DFT results

* F$_{2}$ on α-quartz SiO$_{2}$(0001) with 9.7 geminal silanols per nm², 0.70 intact molecules per nm²: r²SCAN+rVV10 (remark: at best metastable, as a reacted form is lower in r2SCAN+rVV10) d$_{min}$(F_ads···O_surf), nonbonded 2.60 angstrom, largest Δr(F–F) upon adsorption 0.012 angstrom